Simulation summary

With harmonic transition-state theory on r2SCAN+rVV10//rev-vdW-DF2, we obtain for the reaction Ru(EtCp)(dmpd)* → Ru(EtCp)* + dmpd* on Ru(0001) precovered with 0.6 dmpd per nm² (1.59 nm² cell, dmpd: 2,4-dimethylpentadienyl) (remark: the same calculation in rev-vdW-DF2 missed its lab check on clean surfaces' barriers; the path may rise further; any barrier to entering the layer is left out; only an estimate, as no saddle converged; may be too fast, as any rise to the separated fragments isn't counted; further bonds break past the saddle) a log10 of the reactive sticking coefficient at 300 °C, neglecting site blocking by the layer of 0.0.